Computed values

When removal of one neutral iodine atom from gaseous GeHI⁻ to leave GeH⁻ is calculated with ωB97M-V//ωB97X-D3(BJ) (remark: not checked against measurements), the 0 K dissociation energy is 3.16 eV.
When the gas-phase dissociation AlH(tBu)⁻ → Al(tBu) + H⁻ is calculated with ωB97M-V//ωB97X-D3(BJ) (remark: not checked against measurements), the 0 K dissociation energy is 2.28 eV.
When the gas-phase dissociation AlMe(tBu)⁺ → AlMe⁺ + tBu is calculated with ωB97M-V//ωB97X-D3(BJ) (remark: not checked against measurements), the 0 K dissociation energy is 3.07 eV.
We ran ωB97M-V//ωB97X-D3(BJ) on removal of one neutral bromine atom from gaseous GaClBr⁻ to leave GaCl⁻ (remark: not checked against measurements) and found that its 0 K dissociation energy is 4.34 eV.
We ran ωB97M-V//ωB97X-D3(BJ) on the gas-phase dissociation GaMe(AsH3)⁺ → Ga(AsH3)⁺ + CH3 (remark: not checked against measurements) and found that its 0 K dissociation energy is 0.90 eV.
When the gas-phase dissociation SnMe2(CF3)⁺ → SnMe(CF3)⁺ + CH3 is calculated with ωB97M-V//ωB97X-D3(BJ) (remark: not checked against measurements), the 0 K dissociation energy is 3.03 eV.
When the gas-phase dissociation SiHFClI⁺ → SiFClI + H⁺ is calculated with ωB97M-V//ωB97X-D3(BJ) (remark: not checked against measurements), the 0 K dissociation energy is 7.53 eV.
When the gas-phase dissociation SiCpH2⁻ (rearranged) → SiH2 + Cp⁻ is calculated with ωB97M-V//ωB97X-D3(BJ) (remark: not checked against measurements), the 0 K dissociation energy is 1.79 eV.
We ran ωB97M-V//ωB97X-D3(BJ) on the gas-phase dissociation W(NtBu)2(NMe2)2⁻ → W(NtBu)(NMe2)2⁻ + NtBu (remark: not checked against measurements) and found that its 0 K dissociation energy is 5.18 eV.
We ran ωB97M-V//ωB97X-D3(BJ) on the gas-phase dissociation AcOtBu⁺ → OtBu⁺ (rearranged) + CH3CO (parent molecule: tert-butyl acetate) (remark: not checked against measurements) and found that its 0 K dissociation energy is 0.50 eV.
When the gas-phase dissociation SiCl3(O2CH)⁺ → SiCl2(O2CH) + Cl⁺ is calculated with ωB97M-V//ωB97X-D3(BJ) (remark: not checked against measurements), the 0 K dissociation energy is 7.24 eV.
We ran ωB97M-V//ωB97X-D3(BJ) on the gas-phase dissociation AlH2(NHMe)⁻ → AlH2⁻ + NHMe (remark: not checked against measurements; the ion is at best metastable) and found that its 0 K dissociation energy is 3.04 eV.
We ran ωB97M-V//ωB97X-D3(BJ) on the gas-phase dissociation Si(O)H(OH)⁺ → SiH(OH)⁺ + O (remark: not checked against measurements) and found that its 0 K dissociation energy is 4.47 eV.
When the WCl3 + F⁺ dissociation channel of isolated WFCl3⁺ is calculated with ωB97M-V//ωB97X-D3(BJ) (remark: not checked against measurements), the 0 K dissociation energy is 14.19 eV.
We ran ωB97M-V//ωB97X-D3(BJ) on the gas-phase dissociation In(O)Me⁺ → InMe + O⁺ (remark: not checked against measurements) and found that its 0 K dissociation energy is 8.68 eV.
When the gas-phase dissociation GeH3(OiPr)⁻ → GeH3⁻ + OiPr is calculated with ωB97M-V//ωB97X-D3(BJ) (remark: not checked against measurements; the ion is at best metastable), the 0 K dissociation energy is 1.44 eV.
When the gas-phase dissociation GeFI⁻ → GeI⁻ + F is calculated with ωB97M-V//ωB97X-D3(BJ) (remark: not checked against measurements), the 0 K dissociation energy is 5.21 eV.
We ran ωB97M-V//ωB97X-D3(BJ) on the gas-phase dissociation Mo(EtCp)(CO)(NO)⁻ → Mo(EtCp)(NO)⁻ + CO (remark: not checked against measurements; far from the other functionals; the double hybrid and the other functionals disagree) and found that its 0 K dissociation energy is 2.08 eV.
We ran ωB97M-V//ωB97X-D3(BJ) on the breakup of free AsH2(NCO)⁺ into the NCO⁺ fragment ion and its neutral partner AsH2 (remark: not checked against measurements) and found that its 0 K dissociation energy is 5.22 eV.
When gas-phase elimination of atomic chlorine from SnCl2(C2H4)⁺ yielding SnCl(C2H4)⁺ is calculated with ωB97M-V//ωB97X-D3(BJ) (remark: not checked against measurements), the 0 K dissociation energy is 1.56 eV.
We ran ωB97M-V//ωB97X-D3(BJ) on the breakup of free TiCl2(OH)⁺ into the OH⁺ fragment ion and its neutral partner TiCl2 (remark: not checked against measurements) and found that its 0 K dissociation energy is 9.16 eV.
We ran ωB97M-V//ωB97X-D3(BJ) on Br⁻ formation from gas-phase SiCl2BrI⁻ by neutral loss of SiCl2I (remark: not checked against measurements) and found that its 0 K dissociation energy is 1.88 eV.
We ran ωB97M-V//ωB97X-D3(BJ) on the gas-phase dissociation Si(vinyl)F3⁺ → Si(vinyl)F2⁺ + F (remark: not checked against measurements) and found that its 0 K dissociation energy is 3.80 eV.
We ran ωB97M-V//ωB97X-D3(BJ) on the gas-phase dissociation VO(OiPr)3⁺ → V(OiPr)3⁺ + O (remark: not checked against measurements) and found that its 0 K dissociation energy is 3.24 eV.
When the gas-phase dissociation CF3OH⁺ → CF2OH + F⁺ (parent molecule: trifluoromethanol) is calculated with ωB97M-V//ωB97X-D3(BJ) (remark: not checked against measurements), the 0 K dissociation energy is 10.10 eV.
We ran ωB97M-V//ωB97X-D3(BJ) on the gas-phase dissociation SiF2(OMe)⁺ → SiF2 + OCH3⁺ (rearranged) (remark: not checked against measurements) and found that its 0 K dissociation energy is 2.03 eV.
We ran ωB97M-V//ωB97X-D3(BJ) on the gas-phase dissociation SiMe2(NiPr2)⁻ → SiMe2⁻ + NiPr2 (remark: not checked against measurements) and found that its 0 K dissociation energy is 3.36 eV.
When Cl⁻ formation from gas-phase GeCl2Br⁻ by neutral loss of GeClBr is calculated with ωB97M-V//ωB97X-D3(BJ) (remark: not checked against measurements), the 0 K dissociation energy is 2.23 eV.
We ran ωB97M-V//ωB97X-D3(BJ) on the dissociation of gaseous Al(SiH3)3⁻ into Al(SiH3)2 and SiH3⁻ (remark: not checked against measurements) and found that its 0 K dissociation energy is 2.90 eV.
We ran ωB97M-V//ωB97X-D3(BJ) on the gas-phase dissociation InCl(OtBu)⁺ → InCl + OtBu⁺ (rearranged) (remark: not checked against measurements; the ion is at best metastable) and found that its 0 K dissociation energy is -0.41 eV.
When the gas-phase dissociation MoCp(CO)(NO)⁻ → MoCp(CO)⁻ + NO is calculated with ωB97M-V//ωB97X-D3(BJ) (remark: not checked against measurements; far from the other functionals; a ground state's spin is unsure), the 0 K dissociation energy is 3.75 eV.
When the SbHI + H⁺ dissociation channel of isolated SbH2I⁺ is calculated with ωB97M-V//ωB97X-D3(BJ) (remark: not checked against measurements), the 0 K dissociation energy is 7.00 eV.